Simulation summary

Y5Pa2O12 (space group C2/m) by r2SCAN shifted to the HSE06 gap -> nb(589 nm) 1.43, refractive index at 589 nm at 13° to the c axis 2.01, refractive index at 589 nm in a direction 31° from the a axis 2.10
Fe2OF3 (space group Amm2) by r2SCAN+U shifted to the HSE06 gap -> refractive index along the a axis at 589 nm 2.02, nb(589 nm) 1.75, refractive index along the c axis at 589 nm 1.87
cadmium nickel oxide (CdNi4O8) (space group R-3m) by r2SCAN+U shifted to the HSE06 gap -> refractive index perpendicular to the c axis at 589 nm 3.04, refractive index along the c axis at 589 nm 2.52
sodium lithium tin fluoride (NaLiSnF6) (space group P-31c) by r2SCAN shifted to the HSE06 gap -> refractive index perpendicular to the c axis at 589 nm 1.41, refractive index along the c axis at 589 nm 1.39
thallium yttrium neptunium chloride (Tl2YNpCl8) (space group P2/m) by r2SCAN+rVV10 shifted to the HSE06 gap -> refractive index at 589 nm in a direction 32° from the a axis 1.76, nb(589 nm) 1.86, refractive index at 589 nm at 31° to the c axis 1.89
strontium hafnium tungsten oxide (SrHfWO6) (space group P-31c) by r2SCAN shifted to the HSE06 gap -> refractive index perpendicular to the c axis at 589 nm 2.06, refractive index along the c axis at 589 nm 1.95
RbK2HoV2O8 (space group P-3m1) by r2SCAN shifted to the HSE06 gap -> refractive index perpendicular to the c axis at 589 nm 1.84, refractive index along the c axis at 589 nm 1.91
C20H11Br2NO2 (space group P-1) by r2SCAN+rVV10 shifted to the HSE06 gap -> refractive index at 589 nm at 31° to the c axis 1.65, refractive index at 589 nm in a direction 41° from the a axis 2.17, index of refraction at 589 nm for light polarized almost perpendicular to the ac-plane 2.37
lithium lead neptunium sulfide (Li3Pb2NpS6) (space group C2/m) by r2SCAN shifted to the HSE06 gap -> refractive index at 589 nm at 3° to the c axis 3.00, index of refraction at 589 nm approximately perpendicular to the bc-plane 3.12, nb(589 nm) 3.34
C12H12NaO12Yb (space group C2221) by r2SCAN+rVV10 shifted to the HSE06 gap -> refractive index along the a axis at 589 nm 1.63, nb(589 nm) 1.69, refractive index along the c axis at 589 nm 1.52
monoclinic double perovskite La2MgHfO6 by r2SCAN shifted to the HSE06 gap -> refractive index at 589 nm at 25° to the c axis 2.03, nb(589 nm) 2.04, refractive index at 589 nm in a direction 10° from the a axis 2.06
barium manganese oxide (Ba2MnO4) (space group Pnma) by r2SCAN+U shifted to the HSE06 gap -> refractive index along the a axis at 589 nm 2.12, nb(589 nm) 2.09, refractive index along the c axis at 589 nm 2.00